Simulation summary

[r2SCAN, quasi-harmonic to first order] B2Ru5SiZr2 (P4/mbm): α_V/3 at 300 K (r2SCAN) = 7.1 ×10⁻⁶ K⁻¹, linear thermal expansivity α averaged from 300 K to 1000 K using the r2SCAN meta-GGA = 7.9 ×10⁻⁶ K⁻¹, thermodynamic Gruneisen parameter γ_th at T = 300 K from the r2SCAN meta-GGA = 1.97, isochoric temperature derivative of pressure at 300 K from r2SCAN = 5.43 MPa/K